Computed values

[r²SCAN shifted to the HSE06 gap] Ba2YNbO6 in I4/m: refractive index at 589 nm (E ⊥ c) = 2.10, index of refraction along c at a wavelength of 589 nm = 2.11
[r²SCAN shifted to the HSE06 gap] AuNa3S2 in R-3c, no. 167: refractive index at 589 nm (E ⊥ c) = 2.00, index of refraction along c at a wavelength of 589 nm = 2.43
[r²SCAN+rVV10 shifted to the HSE06 gap] Am2Cs5S4ICl8 in Immm, no. 71: refractive index n_a at 589 nm = 1.59, refractive index for 589 nm light polarised parallel to the b-axis = 1.98, index of refraction along c at a wavelength of 589 nm = 1.44
[r²SCAN+rVV10 shifted to the HSE06 gap] Ba2OSe in I-42d, no. 122: refractive index at 589 nm (E ⊥ c) = 2.27, index of refraction along c at a wavelength of 589 nm = 2.16
[r²SCAN+rVV10 shifted to the HSE06 gap] Ag2CeCaBr8 in P2/m, no. 10: n at 589 nm along the indicatrix axis 40° from the crystallographic c axis = 1.33, refractive index for 589 nm light polarised parallel to the b-axis = 2.14, refractive index at 589 nm for light polarized at 37° to a = 2.60
[r²SCAN+U shifted to the HSE06 gap] MoTiCa2O6 in P21/c, no. 14: refractive index at 589 nm for light polarized at 40° to a = 2.34, refractive index approximately perpendicular to (001) at a wavelength of 589 nm = 2.46, refractive index for 589 nm light polarised at an angle of 40° to the b-axis = 2.77
[r²SCAN+rVV10 shifted to the HSE06 gap] C5H7N3O2S in P21/c, no. 14: refractive index at 589 nm for light polarized at 29° to a = 1.76, refractive index for 589 nm light polarised parallel to the b-axis = 1.76, n at 589 nm along the indicatrix axis 39° from the crystallographic c axis = 1.81
[r²SCAN shifted to the HSE06 gap] NaLi3N4H8 in I-4, no. 82: refractive index at 589 nm (E ⊥ c) = 1.57, index of refraction along c at a wavelength of 589 nm = 1.59
[r²SCAN+rVV10 shifted to the HSE06 gap] InScMnSe3 in P21/m, no. 11: n at 589 nm along the indicatrix axis 4° from the crystallographic c axis = 3.35, n(589 nm) nearly ⊥ bc = 3.44, refractive index for 589 nm light polarised parallel to the b-axis = 3.44
[r²SCAN+rVV10 shifted to the HSE06 gap] YNaI4 in P2/m, no. 10: refractive index at 589 nm for light polarized at 39° to a = 2.06, refractive index for 589 nm light polarised parallel to the b-axis = 2.10, n at 589 nm along the indicatrix axis 39° from the crystallographic c axis = 2.13
[r²SCAN shifted to the HSE06 gap] yttrium oxycarbonate in Cmcm, no. 63: refractive index n_a at 589 nm = 1.79, refractive index for 589 nm light polarised parallel to the b-axis = 1.89, index of refraction along c at a wavelength of 589 nm = 1.88
[r²SCAN+U shifted to the HSE06 gap] NbFeNiO4F2 in Pm, no. 6: n at 589 nm along the indicatrix axis 39° from the crystallographic c axis = 2.05, refractive index at 589 nm for light polarized at 39° to a = 2.24, refractive index for 589 nm light polarised parallel to the b-axis = 2.27
[r²SCAN+rVV10 shifted to the HSE06 gap] PH2F3 in Cmc21, no. 36: refractive index n_a at 589 nm = 1.43, refractive index for 589 nm light polarised parallel to the b-axis = 1.44, index of refraction along c at a wavelength of 589 nm = 1.47
[r²SCAN+rVV10 shifted to the HSE06 gap] BaLaCuSe3 in Pnma: refractive index n_a at 589 nm = 3.02, refractive index for 589 nm light polarised parallel to the b-axis = 2.98, index of refraction along c at a wavelength of 589 nm = 2.92
[r²SCAN+rVV10 shifted to the HSE06 gap] MnTc2O8 in C2/m: n at 589 nm along the indicatrix axis 17° from the crystallographic c axis = 2.30, refractive index for 589 nm light polarised parallel to the b-axis = 2.42, refractive index at 589 nm for light polarized at 19° to a = 2.70
[r²SCAN shifted to the HSE06 gap with spin–orbit coupling] PbLiRbCl4 in P21/m, no. 11: refractive index for 589 nm light polarised parallel to the b-axis = 1.86, refractive index at 589 nm for light polarized at 30° to a = 1.91, n at 589 nm along the indicatrix axis 11° from the crystallographic c axis = 1.95
[r²SCAN+rVV10 shifted to the HSE06 gap] PbInNpCl6 in P-31c: refractive index at 589 nm (E ⊥ c) = 1.93, index of refraction along c at a wavelength of 589 nm = 1.85
[r²SCAN shifted to the HSE06 gap] Cr4BiRbO14 in P21/c, no. 14: n at 589 nm along the indicatrix axis 28° from the crystallographic c axis = 2.25, refractive index for 589 nm light polarised parallel to the b-axis = 2.26, refractive index at 589 nm for light polarized at 27° to a = 2.29
[r²SCAN+U shifted to the HSE06 gap] NiV2O10P2 in P21/c, no. 14: refractive index for 589 nm light polarised parallel to the b-axis = 1.86, refractive index at 589 nm for light polarized at 16° to a = 1.87, n at 589 nm along the indicatrix axis 16° from the crystallographic c axis = 2.11
[r²SCAN shifted to the HSE06 gap] Mg2CaAsP in P3m1, no. 156: refractive index at 589 nm (E ⊥ c) = 3.03, index of refraction along c at a wavelength of 589 nm = 3.13
[r²SCAN shifted to the HSE06 gap] YKC8O8 in P4/mcc, no. 124: refractive index at 589 nm (E ⊥ c) = 1.84, index of refraction along c at a wavelength of 589 nm = 2.10
[r²SCAN+U shifted to the HSE06 gap] CrBiF5 in C2/c, no. 15: n at 589 nm along the indicatrix axis 31° from the crystallographic c axis = 1.64, refractive index at 589 nm for light polarized at 55° to a = 1.64, refractive index for 589 nm light polarised parallel to the b-axis = 1.69
[r²SCAN+rVV10 shifted to the HSE06 gap] C4H6CuO6 in P21/c: n at 589 nm along the indicatrix axis 23° from the crystallographic c axis = 1.50, refractive index at 589 nm for light polarized at 41° to a = 1.62, refractive index for 589 nm light polarised parallel to the b-axis = 1.72
[r²SCAN+U+rVV10 shifted to the HSE06 gap] V2TlRb3Cl9 in C2/m, no. 12: refractive index at 589 nm for light polarized at 35° to a = 1.78, refractive index for 589 nm light polarised parallel to the b-axis = 1.87, n at 589 nm along the indicatrix axis 35° from the crystallographic c axis = 1.89